Simulation summary

* Ta4As3 (C2/m), (101) surface: r²SCAN+rVV10 surface energy 0.88 J/m²
* gamma-Ti3O5 (C2/c): PBEsol+U static dielectric constant 38.6
* HgBSe (R-3m): r²SCAN+rVV10, from the Fermi surface mean plasma frequency 1.47 eV
* rhombohedral Li3Hf2Zr2Ni4In3Pb (R3m, #160), temperature: 300: Boltzmann equation in PET-OMat, on a structure that the potential relaxed and DFT didn't share of the lattice thermal conductivity that is tunnelling between modes at 300 K by the Boltzmann equation in a learned potential 3.40 %, share of the heat-carrying phonons' scattering that is by four-phonon collisions at 300 K by the Boltzmann equation in a learned potential 5.4 %, free path beyond which half of the heat is carried at 300 K by the Boltzmann equation in a learned potential 35.8 nm, lattice thermal conductivity along a at 300 K by the Boltzmann equation in a learned potential 5.19 W/(m K), lattice thermal conductivity along b at 300 K by the Boltzmann equation in a learned potential 5.19 W/(m K), lattice thermal conductivity along c at 300 K by the Boltzmann equation in a learned potential 4.17 W/(m K)
* Rh2O3(II)-type alumina: DFT (r2SCAN) bulk modulus 256 GPa [observed: Al2O3 (phase not stated): bulk modulus = 263 GPa]
* orthorhombic CdSiSe2S (C2221, #20): DFT (r2SCAN) shear modulus 15 GPa, Young's modulus 38 GPa
* ZrTc2Zn (Fm-3m), (311) surface: r²SCAN+rVV10 (remark: perhaps lowered by a distortion) surface energy 1.77 J/m²
* 2H-vanadium disulfide: DFT (r2SCAN) reflectance at 58.4 nm by TDDFT 23.7 %, reflectance at 30.4 nm by TDDFT 0.12 %, depth of absorption at 58.4 nm by TDDFT 11.1 nm, depth of absorption at 30.4 nm by TDDFT 119.2 nm
* monoclinic La2ZnSnO6 (P21/c, #14), (011) surface: DFT (r2SCAN) surface energy 1.20 J/m²
* MgZn3N2I2 (Pbca), (010) surface: r²SCAN+rVV10 surface energy 0.59 J/m²
* cubic Zr7MnCo12CuSn7 (F-43m, #216), double counting: fixed, bands: r2scan, kelvin: 600: r²SCAN+DMFT at 600 K with a fixed double counting, paramagnetic, with an assumed rate for phonons resistivity at 600 K by DMFT 591 μΩ cm, paramagnet's Seebeck coefficient at 600 K by DMFT -76 μV/K
* trigonal (SF3)(BF4) (trifluorosulfonium tetrafluoroborate) (P3m1, #156): BSE on r²SCAN linear dichroism of the S K edge 2.13 Mb, depth of the S K edge's first peak under the conduction band by the Bethe-Salpeter equation 7.7 eV
* monoclinic CsInSb4 (C2, #5): r²SCAN+rVV10 shear modulus 10 GPa, Young's modulus 25 GPa
* tetragonal ZnIn2SnAs4 (I-4, #82): hybrid DFT (HSE06) highest vibration at Γ, without the longitudinal shift, in HSE06 236 cm⁻¹, strength of the strongest infrared line in HSE06 548 km/mol per formula unit, strength per volume of all the infrared lines in HSE06 7.30 km/mol per Å³, share of the strongest infrared line in the strength of all, in HSE06 35 %, frequency of the strongest infrared line in HSE06 227 cm⁻¹
* tetragonal ZnTiMoO6 (P-421m, #113), (001) surface: DFT (r2SCAN) surface energy 0.49 J/m²
* monoclinic SbAsSe3 (P21/c, #14): DFT (r2SCAN) density 4.83 g/cm³, energy above competing phases 14 meV/atom, cohesive energy 2.80 eV/atom
* LiVS2 (R-3m): hybrid DFT (HSE06) computed band gap 1.53 eV
* orthorhombic OsOBr2 (Immm, #71): r²SCAN+rVV10 shear modulus 37 GPa, Young's modulus 90 GPa
* monoclinic Cd2ZnAsI3 (Pm, #6): hybrid DFT (HSE06) computed least direct gap 1.86 eV
* monoclinic CoNi2Si6 (C2/c, #15): DFT-PBEsol shear modulus 83 GPa, Young's modulus 215 GPa
* trigonal NaScTi2O6 (P312, #149): PBE0 volume 13.9 Å³ per atom
* Zr5Ge3 (P63/mcm): DFT (r2SCAN) shear modulus 80 GPa, Young's modulus 200 GPa
* CoSnNb2O8 (C2/m): r²SCAN+U, with HSE06's ε∞ static dielectric constant 56.5
* orthorhombic CoAlB4 (Cmmm, #65), no spin: DFT (r2SCAN) volume 8.1 Å³ per atom
* trigonal FeCoAl (P3m1, #156): r²SCAN+DMFT at 600 K with a fixed double counting resistivity's change with a tenth of the assumed scattering rate 4 %, paramagnet's power factor at 600 K by DMFT 1.0 μW/(cm K²), paramagnet's electronic thermal conductivity at 600 K by DMFT 5.7 W/(m K)
* Cs3Sc(PO4)2 (P-3m1): G0W0 with spin-orbit coupling computed band gap 7.62 eV
* hexagonal InGaO3, temperature: 300: hybrid DFT (HSE06) lattice thermal conductivity in its best direction at 300 K by the Boltzmann equation in HSE06 22.26 W/(m K), mean lattice thermal conductivity with one isotope of each element at 300 K by the Boltzmann equation in HSE06 21.52 W/(m K), share of the heat-carrying phonons' scattering that is by four-phonon collisions at 300 K by the Boltzmann equation in HSE06 3.5 %, free path beyond which half of the heat is carried at 300 K by the Boltzmann equation in HSE06 95.7 nm, lattice thermal conductivity along a at 300 K by the Boltzmann equation in HSE06 22.26 W/(m K), lattice thermal conductivity along b at 300 K by the Boltzmann equation in HSE06 22.26 W/(m K)
* rhombohedral Ir2Si3S3 (R-3, #148): r²SCAN+rVV10 formation energy -0.73 eV per atom
* SrDy2O4 (Pnma): HSE06 with spin-orbit coupling where it matters (remark: without spin-orbit coupling) mean electron effective mass 0.75 electron masses
* tetragonal Nb4NiP (P4/mcc, #124): r²SCAN+rVV10 net magnetic moment 0.00 μB per atom
* monoclinic K6NaGeO3(PO4)S (P21, #4): hybrid DFT (HSE06) volume 20.6 Å³ per atom
* tetragonal TbPd2PtB (P4mm, #99): DFT (r2SCAN) density 12.19 g/cm³, energy above competing phases 33 meV/atom, states at Fermi level 0.16 per eV per atom